Computed values

Calculations on triclinic Li3Cu(C5H4O3N2)(C6H4O3N)2(C7H4O3)·4H2O (P1) with r2SCAN+D4 yield a density of 1.75 g/cm³ and an energy above competing phases of 180 meV/atom.
Calculations on orthorhombic Ba2H3LuO2 (Cccm) with an estimate of Ce³⁺'s light (r2SCAN+U ΔSCF and a learned potential's force constants) yield an estimated Stokes shift of Ce³⁺ of 0.33 eV and an estimated width of each of Ce³⁺'s two emission bands at 300 K of 286 meV.
With r²SCAN, we obtain for CrTiNb10Te16 (Pm) a shear modulus of 33 GPa and a Young's modulus of 83 GPa.
Calculations on the (100) monoclinic La2O12Sr3Te2 surface (P21/c) with r²SCAN yield a surface energy of 0.94 J/m2.